Computed values

Formula; Space group; System; Theory; Remark; Electron affinity [eV]
(11-20)-oriented Y2CN2O2 surface; P-3m1, No. 164; 7.4 Å thick layer; DFT-r2SCAN; -; 1.3
(11-20)-oriented RbLiHgF6 surface; P312, No. 149; 8.1 Å thick layer; DFT-HSE06; -; 8.2
WMo2S6; Cm, No. 8; sheet, 2L; rev-vdW-DF2; doubtful; 4.5
calcium orthostannate (Ca2SnO4); Pbam, No. 55; (100)-oriented surface, 5.7 Å thick layer; SG4; -; 3.3
(100)-oriented Ba2Sr2P2O surface; I4/mmm, No. 139; 4.8 Å thick layer; DFT-r2SCAN; -; 1.4
(11-20)-oriented Ba2H3I surface; P-3m1, No. 164; 11.1 Å thick layer; DFT-PBEsol; -; 1.3
(11-20)-oriented CsHSe surface; R3m, No. 160; 8.4 Å thick layer; DFT-r2SCAN; -; 1.4
(11-20)-oriented NdTlS2 surface; R-3m, No. 166; 4.1 Å thick layer; DFT-PBEsol; -; 4.2
(110)-oriented Mg2CdN2 surface; I4/mmm, No. 139; 6.6 Å thick layer; DFT-PBEsol; -; 3.8
(11-20)-oriented KTlAu2Te2 surface; P-3m1, No. 164; 9.3 Å thick layer; DFT-HSE06; -; 2.7
(010)-oriented AgTlS surface; Pnma, No. 62; 6.5 Å thick layer; DFT-r2SCAN; -; 3.8
(010)-oriented ordered Mg0.5Cd0.25Zn0.25Se surface; Cm, No. 8; 4.2 Å thick layer; DFT-HSE06; -; 3.1